DFT results

Formula & Space group & Case & Functional & Calculated band gap [eV] \\
\hline
Zr3CAs & Cmcm & (110) surface, 10.0 Å film & DFT-HSE06 & 0.00 \\